Formula  Symmetry  Method  Hole effective mass m_h* harmonically averaged over directions [m_0]  Ag2CdSiSeTe3–Ag2HgSiSeTe3 mixing energy (P1 endmembers as reference) [meV/atom]
Ag4CdHgSi2Se2Te6  Cm  r2SCAN  0.536  1.058